First-principles data

According to HSE06, trigonal SrAl₂Si₂ in P3̄m1 has a calculated electronic band gap of 0.0 eV.

According to r²SCAN, monoclinic Na₃LuF₆ in Pc has a density of 4.36 g/cm3 and an energy of cohesion of 4.80 eV atom⁻¹.

At the r²SCAN+rVV10 level, tetragonal Ag₂ZnCl₄ in I4̄2m (remark: without LO-TO splitting) shows a highest Γ-point phonon frequency of 292 cm-1.

At the HSE06 level, monoclinic Zn(IO₃)(OH) in Cc shows a calculated direct gap E_g^dir of 5.21 eV.

At the r²SCAN+rVV10, averaged at 300 K level, orthorhombic tantalum dioxybromide in Cmcm shows an average effective mass of holes of 2.00 m_e.

According to HSE06, Rb2ZrAs2 in Ibam has a calculated electronic band gap of 1.2 eV.

According to r²SCAN+rVV10 with independent particles and HSE06's gap, at long wavelengths, monoclinic Cu₂ZnI₂Cl₄ in P2 has a long-wavelength birefringence in the independent-particle approximation of 5.446 and an independent-particle refractive index in the long-wavelength limit of 4.43.

According to HSE06, tetragonal Li₂MgSiTe₄ in I4̄2m has a calculated electronic band gap of 2.3 eV.